Meep, on r²SCAN with the gap of HSE06 gives Cd₃Ga₂Si₂As₂P₂S₄ [P2] a metalens zone efficiency at 633 nm of 80 %.
Meep, on r²SCAN+rVV10 with the gap of HSE06 gives Hg₃ZnAu₈O₁₆ [P-4] a metalens zone efficiency at 633 nm of 76 %.